Calculated properties

interstitial N at the Σ3 (112)[1-10] STGB in CsCl-structured NiAl, boundary loaded with 1.24 solute atoms per nm²
functional: r²SCAN
remark: not checked against measurements
E_seg (best site, relative to the matching site in bulk NiAl, negative if bound): -0.69 eV